First-principles data

Crystal & Space group & System & Functional & Remark & Acceptor level (-/0) above E_v [eV] \\
\hline
alpha-quartz SiO2 & P3221 & Hf on Si's site next to interstitial F & r²SCAN & the host may rearrange around Hf_Si–F_i(0); Hf_Si–F_i can rearrange into a lower defect & 1.16 \\